First-principles data

Compound; Case; Method; Remark; Initial-state chemical shift of the O 1s binding energy from its mean in the defect-free film [eV]; Change in the atom's initial-state O 1s binding energy on introducing the defect [eV]
amorphous InGaZnO4 of low density (5.53 g/cm³); "O atom (bonded to 1 In and 2 Ga; 3.13 Å from the defect) at an O vacancy (charge 0; the missing O was bonded to 3 In and 1 Ga; nearest metals In at 1.5 Å, Ga at 1.8 Å, In at 2.6 Å, In at 2.7 Å and Ga at 3.2 Å)"; r2SCAN; "not checked against measurements; a learned potential made the glass; includes a lasting rearrangement of the glass; with the core hole its sign may differ"; -0.29; -0.07